compound	case	theory	remark	vacancy migration energy by exchange with an adjacent W atom [eV]
V_W in a-WSi2	avg. over sites	RPBE on r2SCAN geometries	not checked against measurements; a learned potential made the glass; sites were chosen for an easy hop of the host's atom	2.24
V_W in a-W50Si20N30	avg. over sites	RPBE on r2SCAN geometries	not checked against measurements; a learned potential made the glass; sites were chosen for an easy hop of the host's atom	1.14
V_W in a-W2C	avg. over sites	RPBE on r2SCAN geometries	not checked against measurements; a learned potential made the glass; sites were chosen for an easy hop of the host's atom	0.81
a vacancy of W in amorphous W64B20N16	mean over sites	r2SCAN	not checked against measurements; a learned potential made the glass; sites were chosen for an easy hop of the host's atom	0.89
a vacancy of W in amorphous W2N	mean over sites	RPBE on r2SCAN geometries	not checked against measurements; a learned potential made the glass; sites were chosen for an easy hop of the host's atom	1.60